Simulation summary

monoclinic hafnium dioxide, S–Y complex (S_{O}–Y_{Hf}), charge +1, on the O site with 3 Hf at 2.04 to 2.14 Å, atom: O with 1 S at 1.71 Å, 2 Hf at 2.12 to 2.52 Å and 1 Y at 2.23 Å, 1.7 Å from the defect
functional: PBEsol ΔSCF on r2SCAN geometries
remark: such values missed their lab check
O 1s core-level shift relative to the same site in the perfect crystal: 1.92 eV
ΔE_B(O 1s) relative to the perfect-crystal O site average: 1.69 eV

pseudomorphic Al0.25Ga0.75N on GaN(0001), N atom (bonded to 4 Ga at 1.91 to 1.97 Å; 2.4 Å from the defect's centre; 4.3 Å into the GaN from the interface at the Ga face (0001) of GaN) at interstitial H (charge -1; 2.9 Å into the GaN from the interface at the Ga face (0001) of GaN) in a stack
functional: HSE06 ΔSCF
remark: atoms' shifts narrowly missed their lab check; one small model of the interface; the alloy is an ordered stand-in
defect-induced shift in the N 1s binding energy of the same atom: -0.81 eV

amorphous In-Ga-Zn oxide (In:Ga:Zn = 2:3:1), In atom (bonded to 4 O at 2.01 to 2.12 Å), defect-free, quenched sample 6
functional: r2SCAN with semicore states
remark: such values missed their lab check, which had only other elements; a learned potential made the glass
quadrupole coupling constant C_Q of ¹¹⁵In: 217 MHz

V_O near the interface of nitrided SiO₂ on Si(110), layer: amorphous SiO₂, distance from interface 1: 0.6 Å, bonded atoms: 2 Si
functional: HISS
remark: one site in one model; shallow levels aren't counted
Fermi-level-independent charge state within the band gap of Si: 0.00 e